DFT results

According to LDA, Al_Ga⁰ (site 2 of 2) in In2Ga2AlAs5 (Cm) (30-atom supercell, elemental reference states) has a formation enthalpy of -0.31 eV.